DFT results

* a-SiBCN (8 at.% H, Si28B24N54C8H10 supercell), reaction B-C + H2O → B-OH + H-C of one molecule with one B-C bond, at one 1.64 Å bond picked for a low transition state and for a low product, with the attacked B bonded to 1 N and 2 C, and the leaving C to 2 B and 2 Si at angles of 91°, 117° and 121° to the bond, before the molecule comes: r2SCAN+rVV10 (remark: the glass is a bond-switching model) Bader effective charge of the B being attacked 1.93 e, net Bader charge on the departing C -2.56 e
* amorphous Si28B6P4O75 (BPSG, 3 B : 2 P : 14 Si), reaction B-O + HCl → B-Cl + H-O of one molecule with one B-O bond, at one 1.37 Å bond picked for a low transition state, with the attacked B bonded to 3 O, and the leaving O to 1 B and 1 Si at an angle of 127° to the bond, in the product: r2SCAN+rVV10 (remark: the glass is a bond-switching model; the attacked bond doesn't fully break) Bader effective charge of the B being attacked 2.36 e, net Bader charge on the departing O -1.50 e, Bader effective charge of the Cl atom originating from the molecule -0.74 e, partial charge (Bader) on the transferred H 0.69 e